DFT results

optB88-vdW//r2SCAN+rVV10 gives the reaction [C5H7O2]* + Hf(NO3)4 → NO3* + [C5H7O2]Hf(NO3)3 at a full inhibitor layer of acetylacetone (enol) (bound by Hacac + NH2* → C5H7O2* + NH3; 3.4 per nm²), less one molecule per cell, on amorphous Si3N4 with 4.3 NH2 and 4.3 NH per nm² (1.16 nm² cell) (remark: not checked against measurements; from a constrained structure, not a true saddle; its edge-sharing tetrahedra may be unusually reactive; one patch of a glass that a learned potential made; the slab has a lower form) a ΔE‡ relative to the separated reactants of 0.92 eV and an activation energy Ea referenced to the adsorbed state of 2.75 eV.
rev-vdW-DF2//r2SCAN+rVV10 predicts that the reaction O-H* + Ru(dmbd)(CO)3 → O-Ru(CO)3(dmbd·H)* (Ru(dmbd)(CO)3 = tricarbonyl(2,3-dimethylbutadiene)ruthenium) at a full inhibitor layer of trimethoxy(propyl)silane (bound by Si(nPr)(OMe)3 + H* → SiC5H13O2* + CH4O; 2.8 per nm²) on amorphous SiO2 with 4.1 OH per nm² (1.45 nm² cell) (remark: not checked against measurements; from a constrained structure, not a true saddle; one patch of a glass that a learned potential made; the slab has a lower form) has a ΔE‡ relative to the separated reactants of 5.11 eV and an activation energy Ea referenced to the adsorbed state of 5.67 eV.
r2SCAN+rVV10 predicts that the reaction [C5H6O2]H* + Hf(NEtMe)4 → [C5H6O2]Hf(NEtMe)3* + HNEtMe (Hf(NEtMe)4 = tetrakis(ethylmethylamido)hafnium) at a full inhibitor layer of acetylacetone (enol) (bound by Hacac → C5H7O2* + ½ H2; 2.5 per nm²) on bare (0001) face of ruthenium (1.57 nm² cell) (remark: not checked against measurements; the top may be a constrained point on the way into the layer) has a ΔE‡ relative to the separated reactants of -0.42 eV and an activation energy Ea referenced to the adsorbed state of 0.73 eV.